{"compound": "Ba2V2Se2OF2", "space_group": "I4/mmm, No. 139", "system": "uniaxially strained by +0.75% along [100]", "method": "DFT (r2SCAN)", "remark": "not the ground state", "maximum site-projected spin moment [Bohr magnetons]": 2.369, "strain energy [meV per atom]": 0.413, "uniaxial stress (+ tensile, − compressive) [GPa]": 0.912}
{"compound": "Ga4TeSe5", "space_group": "P1", "method": "hybrid DFT (HSE06)", "ρ_calc [g/cc]": 5.035, "average nearest-neighbor distance [Å]": 2.435, "lattice constant a [Å]": 6.735, "lattice parameter b [Å]": 6.874, "c-axis length [Å]": 6.898, "avg. distance from Se to its 2 NNs [Å]": 2.442}